First-principles data

monoclinic C7H11N3O5 (P2_1, #4); r2SCAN+rVV10 shifted to the HSE06 gap; refractive index at long wavelengths 1.63; electronic permittivity 2.64; refractive index at 589 nm 1.64; birefringence at long wavelengths 0.083; birefringence at 589 nm 0.087; Abbe number 56